DFT results

bare tetragonal SrTiO3(001), TiO2-ended, ordered monolayer of the carboxylic acid C7H6O2 (R-COOH → RCOO* + H*, R = phenyl, H* on a surface anion), 2.2 molecules per nm², 2 per cell by rev-vdW-DF2 (remark: this kind of calculation missed its lab check; such changes were mostly too negative) => surface-dipole contribution to the work function change on coating (vacuum-level step, no band bending) -1.18 eV
bare Al(111) substrate, ordered monolayer of the carboxylic acid C7H5F9O2 (R-COOH → RCOO* + ½ H2, R = 1H,1H,2H,2H-perfluorohexyl), 1-molecule cell, 2.9 molecules/nm² by r2SCAN+rVV10 on rev-vdW-DF2 geometries (remark: this kind of calculation missed its lab check; such changes were mostly too negative; a thicker slab binds a little more weakly) => work function shift relative to the uncoated surface -0.65 eV
hydroxylated α-Al$_2$O$_3$(1-102) surface, 4.1 terminal OH groups and 4.1 bridging OH groups per nm², ordered monolayer of the silanetriol C12H28O3Si (O-H* + R-Si(OH)3 → O-Si(OH)2R* + H2O, R = dodecyl), 1-molecule cell, 4.11 molecules/nm² by rev-vdW-DF2 (remark: this kind of calculation missed its lab check; such changes were mostly too negative; the silanes aren't cross-linked; protons moved, so the layer isn't quite the equation's product) => surface-dipole contribution to the work function change on coating (vacuum-level step, no band bending) 1.01 eV
adsorbate-free rutile-type SnO$_2$(110), ordered monolayer of the carboxylic acid C8H8O2 (R-COOH → RCOO* + H*, R = benzyl, H* on a surface anion), 2-molecule cell, 4.66 molecules/nm² by r2SCAN+rVV10 on rev-vdW-DF2 geometries (remark: this kind of calculation missed its lab check; sensitive to the slab's thickness; such changes were mostly too negative; not every molecule is bonded to the surface; protons moved, so the layer isn't quite the equation's product) => surface-dipole contribution to the work function change on coating (vacuum-level step, no band bending) -1.96 eV
bare Ag(111), ordered monolayer of the carboxylic acid C7H5F9O2 (R-COOH → RCOO* + ½ H2, R = 1H,1H,2H,2H-perfluorohexyl), 3.47 molecules per nm², 1 per cell by optB88-vdW on rev-vdW-DF2 geometries (remark: this kind of calculation missed its lab check; such changes were mostly too negative; noisy by about 0.05 eV) => work function shift relative to the uncoated surface 1.45 eV
adsorbate-free rutile-type TiO$_2$(110), ordered monolayer of the sulfonic acid C18H38O3S (R-SO3H → RSO3* + H*, R = octadecyl, H* on a surface anion), 2-molecule cell, 5.23 molecules/nm² by r2SCAN+rVV10 on rev-vdW-DF2 geometries (remark: this kind of calculation missed its lab check; sensitive to the slab's thickness; such changes were mostly too negative; not every molecule is bonded to the surface; protons moved, so the layer isn't quite the equation's product) => surface-dipole contribution to the work function change on coating (vacuum-level step, no band bending) -0.99 eV
bare Ni(111) substrate, ordered monolayer of the carboxylic acid C13H26O2 (R-COOH → RCOO* + ½ H2, R = dodecyl), 2-molecule cell, 5.5 molecules/nm² by optB88-vdW on rev-vdW-DF2 geometries (remark: this kind of calculation missed its lab check; such changes were mostly too negative; noisy by about 0.05 eV) => work function shift relative to the uncoated surface -1.48 eV
bare Rh(111) substrate, ordered monolayer of the thiol C11H24OS (R-SH → RS* + ½ H2, R = 11-hydroxyundecyl), 1-molecule cell, 4.02 molecules/nm² by rev-vdW-DF2 (remark: this kind of calculation missed its lab check; such changes were mostly too negative) => work function shift relative to the uncoated surface -2.13 eV